Simulation summary

At the HSE06 level, Ca1 O3 Tl1 (Pm-3m) shows a density of states N(E) averaged over approximately EF ± 0.2 eV of 0.119 states/eV per atom.
According to LDA, PbCd2SnTe4 (Pmmm) (remark: doubtful: it includes the strain energy of another functional's geometry) has a formation energy from the elements of -0.24 eV per atom.
According to HSE06, Ag2 Al4 Cu1 (R3m) ((0001) plane strained biaxially by -3%, remaining dimensions unchanged) has a computed band gap of 0.00 eV.
At the LDA level, C7H11NO5 (P-1) (under uniaxial strain of -1% in the [010] direction) shows a computed band gap of 2.67 eV.
According to MACE-MPA-0 (machine-learned potential), Ru2Ta2C3 (C2/m) (remark: without LO-TO splitting) has a highest Γ-point phonon frequency of 604 cm^-1.
According to r²SCAN, Mo1 Pd1 (Pmma) (ε_biax = +1.5% in the (100) plane) has a largest Pd–ligand distance in the first coordination shell of 2.879 angstrom and an ε⊥ (normal to the (100) plane) of -0.947 %.
At the HISS+SOC level, Al3 Au3 Sc1 Zr2 (Amm2) (lattice fixed to that of ScZr2Cu3Al3) shows a density of states N(E) averaged over approximately EF ± 0.2 eV of 0.243 states/eV per atom.
At the BEEF-vdW level, chromium(III) nitride (CrN) (I4/mmm) shows a computed band gap of 0.00 eV.
At the r²SCAN level, Ge1 Mn2 Rh3 (P-3m1) shows a magnetic moment per atom of 1.52 μ_B/atom.
At the SCC-DFTB (tight binding) level, hexagonal diamond Si (P63/mmc) (-2.4% biaxial strain in the (11-20) plane) shows a computed Eg^dir of 1.524 eV. In experiments on unstrained Si (Fd-3m), the smallest direct gap is 3.4 eV (300 K).
According to HSE06, Ca2 Cu1 Fe1 O4 (C2/m) (under an applied pressure of 4.5 GPa) (remark: doubtful) has a computed band gap of 1.35 eV.
At the GGA-PBEsol level, MgMn2NP (Cmcm) shows a formation energy from the elements of -0.67 eV per atom.
At the HSE06 level, Pt2 S4 Ta1 Te2 (C2/m) (ε_biax = +4.5% in the (001) plane) (remark: doubtful: the run may have ended in a false, metastable or unconverged electronic or spin state) shows a density of states N(E) averaged over approximately EF ± 0.2 eV of 0.282 states/eV per atom.
At the GGA-PBEsol level, Na2 O4 Sb1 Y1 (P2/m) shows a B0 of 85 GPa.
According to LAK, Al1 As1 In2 P2 (P3m1) has a strong-absorption onset (α = 10 μm⁻¹) of 2.836 eV, a spectral reflectance at 589 nm of 27.47 %, an index of refraction n for 589 nm light of 3.199, an absorption index k at 589 nm of 0.100, an index of refraction n for 193 nm light of 1.628 and an absorption index k at 193 nm of 2.630.
At the GGA-PBEsol level, Cs2AgAuCl6 (I4/mmm) (+1.6% uniaxial strain along [001]) shows a mean strain normal to the load axis of -0.179 %.